First-principles data

monoclinic barium azide (P21/m) by r²SCAN → cohesive energy E_coh 4.63 eV per atom
kotoite-type nickel orthoborate by r²SCAN+rVV10 → cohesive energy E_coh 5.89 eV per atom
orthorhombic indium(I) bromide (Cmcm), structure relaxed with r2SCAN+rVV10 by diffusion Monte Carlo → cohesive energy E_coh 2.69 eV per atom
skutterudite cobalt triantimonide by r²SCAN → cohesive energy E_coh 3.23 eV per atom
triclinic niobium pentabromide (P-1) by r²SCAN → cohesive energy E_coh 3.20 eV per atom
orthorhombic AgVO2(IO3)2 (Pccn) by r²SCAN → cohesive energy E_coh 3.65 eV per atom
cubic ZrTe3O8 (Ia-3) by r²SCAN → cohesive energy E_coh 4.69 eV per atom
C15 ZrMo2 (Fd-3m), r²SCAN-relaxed geometry by RPA → cohesive energy E_coh 6.34 eV per atom
wurtzite ZnO (P63mc) by r²SCAN → cohesive energy E_coh 3.77 eV per atom [experiment: cohesive energy = 728.18 kJ/mol, or 3.7735 eV per atom (standard enthalpy of atomisation at 298 K)]
rhombohedral Na3Li(SO4)2·6H2O (R3c) by r²SCAN → cohesive energy E_coh 3.91 eV per atom
laurite (ruthenium disulphide) by r²SCAN → cohesive energy E_coh 4.77 eV per atom [experiment: cohesive energy = 4.88 eV per atom]
NbI5 (P-1) by r²SCAN → cohesive energy E_coh 2.65 eV per atom
ThSi2-type barium digermanide by r²SCAN → cohesive energy E_coh 3.85 eV per atom
cubic NbRh3 (Pm-3m) by r²SCAN → cohesive energy E_coh 6.24 eV per atom
PdTe2 (P-3m1) by r²SCAN+rVV10 → cohesive energy E_coh 3.50 eV per atom
rhombohedral B4C (R-3m) by r²SCAN+rVV10 → cohesive energy E_coh 6.63 eV per atom [experiment: cohesive energy = 6.36 eV per atom (rhombohedral, atomization energy from thermochemical data at 298 K)]
tetragonal diiron boride (I4/mcm) by r²SCAN → cohesive energy E_coh 5.41 eV per atom
n = 2 Ruddlesden–Popper Sr3Ti2O7 by r²SCAN → cohesive energy E_coh 6.27 eV per atom
hexagonal EuAuSb (P63/mmc) by r²SCAN → cohesive energy E_coh 3.71 eV per atom
rhombohedral AgAsSe2 (R-3m) by r²SCAN → cohesive energy E_coh 2.78 eV per atom
rock-salt NaF (Fm-3m), on the r2SCAN structure by AFQMC → cohesive energy E_coh 4.01 eV per atom [experiment: cohesive energy = 181.8 kcal/mol (experimental atomization energy per formula unit)]
tetragonal lanthanum oxychloride by r²SCAN → cohesive energy E_coh 6.20 eV per atom
cubic Ce3Pd3Bi4 (I-43d) by r²SCAN → cohesive energy E_coh 4.23 eV per atom
lorandite (TlAsS2) by r²SCAN → cohesive energy E_coh 3.05 eV per atom